CdI2-type SnSe2, sheet, layer count 3 / PBE+D3(BJ) / mean NN distance 2.729 Å / vertical height h between the lowest and highest atoms 15.23 Å / average spacing between neighboring layers 6.016 Å
TaAl [P4/mmm], (110) surface, 6.0 Å film / DFT (PBEsol) / mean NN distance 2.787 Å / film thickness t from the outermost nuclear positions 4.019 Å / separation of the closest pair of atoms 2.750 Å
monoclinic Sn2Ge2SSe3 [No. 6], sheet, 1L / rev-vdW-DF2 / mean NN distance 2.591 Å / vertical height h between the lowest and highest atoms 8.341 Å / a-axis length 4.006 Å / lattice constant b 4.392 Å
CoNiB [Fmmm], (110) surface, 5.3 Å film / DFT (PBEsol) / mean NN distance 2.017 Å / film thickness t from the outermost nuclear positions 4.611 Å / separation of the closest pair of atoms 1.985 Å
monoclinic InSe [C2/m], sheet, 3 layers / r2SCAN+D3(BJ) / mean NN distance 2.667 Å / vertical height h between the lowest and highest atoms 12.69 Å
(1 0 0)-oriented tetragonal Pt2Si surface [No. 139], 9.8 Å thick / DFT (PBEsol) / mean NN distance 2.437 Å / film thickness t from the outermost nuclear positions 7.991 Å / separation of the closest pair of atoms 2.405 Å
Al2GaAs3 [P3m1], (11-20) surface, 4.0 Å film / DFT (PBEsol) / mean NN distance 2.404 Å / film thickness t from the outermost nuclear positions 2.505 Å / separation of the closest pair of atoms 2.400 Å
stishovite (SiO2), (1 0 0) face, 4.2 Å thick / DFT (PBE) / mean NN distance 1.704 Å / film thickness t from the outermost nuclear positions 3.890 Å / separation of the closest pair of atoms 1.698 Å
hcp Cu [P63/mmc], (0001) surface, 10.6 Å film / DFT (PBE) / mean NN distance 2.563 Å / film thickness t from the outermost nuclear positions 8.412 Å / separation of the closest pair of atoms 2.563 Å
(10-10)-oriented hexagonal PtMg2Si surface [No. 194], 11.0 Å thick / DFT-LDA / mean NN distance 2.541 Å / film thickness t from the outermost nuclear positions 9.785 Å / separation of the closest pair of atoms 2.294 Å
(0 1 0)-oriented monoclinic InSn surface [No. 12], 8.4 Å thick / DFT (PBEsol) / mean NN distance 3.205 Å / film thickness t from the outermost nuclear positions 6.590 Å / separation of the closest pair of atoms 3.135 Å
3R-NbS2 [No. 160], sheet, layer count 3 / PBE+D3(BJ) / mean NN distance 2.467 Å / vertical height h between the lowest and highest atoms 14.99 Å / average spacing between neighboring layers 5.926 Å
monoclinic ZrHf3S4Se4 [No. 6], sheet, 1L / PBE+D3(BJ) / mean NN distance 2.587 Å / vertical height h between the lowest and highest atoms 3.308 Å / a-axis length 3.687 Å / lattice constant b 12.73 Å
(1 1 0)-oriented B2 AlFe surface, 10.1 Å thick / DFT (PBEsol) / mean NN distance 2.446 Å / film thickness t from the outermost nuclear positions 8.579 Å / separation of the closest pair of atoms 2.384 Å
Fe2SeTe [P-6m2], (11-20) surface, 7.8 Å film / DFT (PBEsol) / mean NN distance 2.410 Å / film thickness t from the outermost nuclear positions 8.427 Å / separation of the closest pair of atoms 2.341 Å
B33 HfNi [Cmcm], (001) surface, 10.0 Å film / DFT (PBEsol) / mean NN distance 2.549 Å / film thickness t from the outermost nuclear positions 7.900 Å / separation of the closest pair of atoms 2.520 Å